Calculated properties

tetragonal Mn2IrCo2PdAl2 (space group P4mm)
functional: DFT (PBEsol)
electronic DOS in a window of about ±0.4 eV centered on the Fermi energy: 0.538 states/eV per atom
spin polarization near the Fermi level: 48.39 %
maximum spin magnetic moment on a single atom: 3.311 μB
total energy with respect to the P-4m2-ordered phase: 48.64 meV atom⁻¹

MoTi3S6Se2 (space group C2/m), on the lattice of MoSn3S6Se2
functional: DFT (r2SCAN)
electronic DOS in a window of about ±0.4 eV centered on the Fermi energy: 0.498 states/eV per atom

Te3P4 (space group R-3m)
functional: rev-vdW-DF2
remark: doubtful
electronic DOS in a window of about ±0.4 eV centered on the Fermi energy: 0.263 states/eV per atom

Ag3AuSb4Te4 (space group P-1), P-1 order with 50% unlike pairs
functional: mBEEF
electronic DOS in a window of about ±0.4 eV centered on the Fermi energy: 0.291 states/eV per atom

trigonal PdRu6Sn4 (space group P3m1)
functional: GAM
electronic DOS in a window of about ±0.4 eV centered on the Fermi energy: 0.881 states/eV per atom
spin polarization near the Fermi level: -11.66 %
maximum spin magnetic moment on a single atom: 1.298 μB

B6N5Sb (space group Cm)
functional: DFT (r2SCAN)
electronic DOS in a window of about ±0.4 eV centered on the Fermi energy: 0.119 states/eV per atom

cubic Pt3Tl7 (space group Im-3m)
functional: DFT (PBEsol)
remark: doubtful
electronic DOS in a window of about ±0.4 eV centered on the Fermi energy: 0.326 states/eV per atom

monoclinic ordered Hf2.5Ti0.5Rh4In (space group P2/m), -1.2% biaxial strain in the (100) plane
functional: hybrid DFT (HSE06)
electronic DOS in a window of about ±0.4 eV centered on the Fermi energy: 0.502 states/eV per atom

La4Bi3Te (space group Fmmm)
functional: r²SCAN+SOC
electronic DOS in a window of about ±0.4 eV centered on the Fermi energy: 0.361 states/eV per atom

trigonal Sr3Ta2TiO9 (space group P-3m1), -2.4% uniaxial strain along [11-20]
functional: LDA (VWN)
electronic DOS in a window of about ±0.4 eV centered on the Fermi energy: 0.222 states/eV per atom

orthorhombic NaRuFeP2 (space group F222), F222 order
functional: DFT (PBEsol)
remark: doubtful: it relaxed to a cell whose proportions differ from the given one's by over 8%
electronic DOS in a window of about ±0.4 eV centered on the Fermi energy: 0.527 states/eV per atom
total energy with respect to the I-4m2-ordered phase: -11.54 meV atom⁻¹

cubic Sc4Ir3RhPt4Zn4 (space group P-43m)
functional: DFT (r2SCAN)
electronic DOS in a window of about ±0.4 eV centered on the Fermi energy: 0.352 states/eV per atom

orthorhombic ordered CdHf0.5Zr0.5N2 (space group Cmmm)
functional: DFT (PBEsol)
electronic DOS in a window of about ±0.4 eV centered on the Fermi energy: 0.234 states/eV per atom
total energy with respect to the P2/m-ordered phase: 188.5 meV atom⁻¹

Sc3UCo6Ge2 (space group P3m1), +2% biaxial strain in the (0001) plane
functional: HISS
electronic DOS in a window of about ±0.4 eV centered on the Fermi energy: 0.444 states/eV per atom
E(ε) − E(0): 5.376 meV atom⁻¹
average in-plane normal stress (+ tensile, − compressive): 4.200 GPa

triclinic Ga2AlTe4 (space group P1)
functional: WC
electronic DOS in a window of about ±0.4 eV centered on the Fermi energy: 0.231 states/eV per atom

trigonal Pb6GeSi5 (space group P3m1), on the lattice of Sn6GeSi5
functional: hybrid DFT (HSE06)
electronic DOS in a window of about ±0.4 eV centered on the Fermi energy: 0.153 states/eV per atom

triclinic C10H6Cl2AuI4N2 (space group P-1), -3% biaxial strain in the (001) plane
functional: vdW-DF3-opt1
electronic DOS in a window of about ±0.4 eV centered on the Fermi energy: 0.112 states/eV per atom

trigonal PdCo3Ni4Ge4 (space group P3m1)
functional: DFT (r2SCAN)
remark: doubtful: the cells may be in different spin or electronic states, so their differences needn't come from the stated change
electronic DOS in a window of about ±0.4 eV centered on the Fermi energy: 0.734 states/eV per atom

La4IrO7 (space group C2/m), at 2 GPa
functional: DFT (PBEsol)
electronic DOS in a window of about ±0.4 eV centered on the Fermi energy: 0.228 states/eV per atom

Ag8In3Sn (space group R3m), +3% uniaxial strain along [0001]
functional: r²SCAN+SOC
remark: doubtful
electronic DOS in a window of about ±0.4 eV centered on the Fermi energy: 0.336 states/eV per atom

orthorhombic TaTiCo10 (space group Pmmm)
functional: DFT (r2SCAN)
remark: doubtful
electronic DOS in a window of about ±0.4 eV centered on the Fermi energy: 0.731 states/eV per atom
spin polarization near the Fermi level: -56.52 %
maximum spin magnetic moment on a single atom: 1.781 μB

orthorhombic TaNb2WSe8 (space group Pmm2)
functional: HSE06+D3(BJ)
electronic DOS in a window of about ±0.4 eV centered on the Fermi energy: 0.392 states/eV per atom

silicon-II
functional: DFT (PBEsol)
electronic DOS in a window of about ±0.4 eV centered on the Fermi energy: 0.354 states/eV per atom
energy per atom referenced to the P6/mmm structure: -5.29 meV atom⁻¹

cubic Fe13Sn3 (space group Pm-3m)
functional: DFT (PBEsol)
electronic DOS in a window of about ±0.4 eV centered on the Fermi energy: 0.884 states/eV per atom
spin polarization near the Fermi level: -25.92 %
maximum spin magnetic moment on a single atom: 2.614 μB

monoclinic Hf2IrPdSi2 (space group P2_1/m)
functional: DFT (PBEsol)
electronic DOS in a window of about ±0.4 eV centered on the Fermi energy: 0.511 states/eV per atom
total energy with respect to the P21/c-ordered phase: 8.063 meV atom⁻¹

monoclinic ordered MgNi5As1.5P0.5 (space group C2), +3% biaxial strain in the (010) plane, other dimensions held
functional: hybrid DFT (HSE06)
electronic DOS in a window of about ±0.4 eV centered on the Fermi energy: 0.407 states/eV per atom
E(ε) − E(0): 22.12 meV atom⁻¹
average in-plane normal stress (+ tensile, − compressive): 8.473 GPa

tetragonal TiFeN (space group P4/nmm), spins up-down-up-down
functional: DFT (PBEsol)
electronic DOS in a window of about ±0.4 eV centered on the Fermi energy: 0.995 states/eV per atom
maximum spin magnetic moment on a single atom: 1.202 μB
energy referenced to the calculation started from parallel spins: 232.5 meV per Fe atom

orthorhombic Ta12RhAuSb2 (space group Pmm2)
functional: hybrid DFT (HSE06)
electronic DOS in a window of about ±0.4 eV centered on the Fermi energy: 0.577 states/eV per atom

hexagonal Y5Ge3 (space group P6_3/mcm), at 1.5 GPa
functional: AM05
electronic DOS in a window of about ±0.4 eV centered on the Fermi energy: 0.644 states/eV per atom

TaFeN4 (space group P21212)
functional: HSEsol
electronic DOS in a window of about ±0.4 eV centered on the Fermi energy: 0.300 states/eV per atom

rhombohedral barium chromate(V) (space group R-3m)
functional: AM05
electronic DOS in a window of about ±0.4 eV centered on the Fermi energy: 0.407 states/eV per atom
spin polarization near the Fermi level: 95.20 %
maximum spin magnetic moment on a single atom: 0.859 μB

orthorhombic HfRuSi (space group Pnma)
functional: DFT (r2SCAN)
electronic DOS in a window of about ±0.4 eV centered on the Fermi energy: 0.355 states/eV per atom